Ti5Pd4In (Pmmm) by r²SCAN -> DOS at the Fermi level 0.77 per eV per atom
Hf2MoRu (P4/mmm) by r²SCAN -> DOS at the Fermi level 0.91 per eV per atom